1. single K adatom on a freestanding 1T-HfSe2 monolayer: r2SCAN+rVV10 (remark: depends on the cell's size; not checked against measurements) binding energy of the free neutral atom to the sheet (positive if bound) 2.74 eV
2. single silicon atom adsorbed on a suspended MoSi2N4 monolayer: r2SCAN+rVV10 (remark: not checked against measurements) binding energy of the free neutral atom to the sheet (positive if bound) 0.81 eV
3. single In adatom on a freestanding 1T-SnSe2 monolayer: r2SCAN+rVV10 (remark: depends on the cell's size; not checked against measurements) binding energy of the free neutral atom to the sheet (positive if bound) 2.62 eV
4. free-standing 2H-WSe2 monolayer with an adsorbed Cs atom: HSE06 (remark: depends on the cell's size; not checked against measurements) binding energy of the free neutral atom to the sheet (positive if bound) 1.10 eV
5. single gold atom adsorbed on a suspended BiOCl monolayer: HSE06 (remark: depends on the cell's size; the same atoms are lower as another defect; not checked against measurements) binding energy of the free neutral atom to the sheet (positive if bound) 0.25 eV
6. atomic nickel adsorbed on suspended monolayer 2H-MoS2 subjected to 4% equibiaxial tension: rev-vdW-DF2 (remark: not checked against measurements) binding energy of the free neutral atom to the sheet (positive if bound) 3.58 eV
7. interstitial Fe atom located within the sheet of suspended monolayer InSe: HSE06 (remark: the same atoms are lower as another defect; not checked against measurements) binding energy of the free neutral atom to the sheet (positive if bound) 1.23 eV
8. adatom of Zr on free-standing monolayer ZrNCl (β): HSE06 (remark: depends on the cell's size; the same atoms are lower as another defect; not checked against measurements) binding energy of the free neutral atom to the sheet (positive if bound) 2.64 eV
9. interstitial Ti atom located within the sheet of suspended monolayer TiS3: r2SCAN+rVV10 (remark: depends on the cell's size; a carrier spreads over the cell; the same atoms are lower as another defect; not checked against measurements) binding energy of the free neutral atom to the sheet (positive if bound) 5.42 eV
10. an adatom of Cl on free-standing monolayer GaTe: r2SCAN+rVV10 (remark: not checked against measurements) binding energy of the free neutral atom to the sheet (positive if bound) 1.31 eV
11. an adatom of Al on free-standing monolayer GeSe (puckered): r2SCAN+rVV10 (remark: the same atoms are lower as another defect; not checked against measurements) binding energy of the free neutral atom to the sheet (positive if bound) 2.01 eV